elementary step Ta(CH3OH)(CH3O)4(NH)(ad) → Ta(CH3O)4(NH)(ad) + CH3OH(ad) on ε-TaN(10-11) terminated by N atoms / RPBE//rev-vdW-DF2 (remark: this method puts whole depositions too far uphill) / reaction energy E_rxn, non-interacting separate adsorbates -1.32 eV
the reaction CH2C(O)CHC(C)O* → CH2C(O)CHCO* + C* on Rh(100) / r2SCAN+rVV10//rev-vdW-DF2 (remark: not checked against measurements) / reaction energy E_rxn, non-interacting separate adsorbates -1.30 eV
surface reaction Al(CH2CHCH2)(C2H5)2_ads → Al(CH2CHCH2)(C2H5)_ads + C2H5_ads on NiAl(100), Al termination / r2SCAN+rVV10//rev-vdW-DF2 (remark: this method puts whole depositions too far uphill) / reaction energy E_rxn, non-interacting separate adsorbates -0.76 eV
SiH2Cl–H bond-breaking step SiH3Cl* → SiH2Cl* + H* on Si-terminated t-MoSi2(112) with 4.0 N(CH3)2 nm⁻² preadsorbed, 1.24 nm² of surface per periodic cell / rev-vdW-DF2 (remark: not checked against measurements) / reaction energy E_rxn, non-interacting separate adsorbates -0.49 eV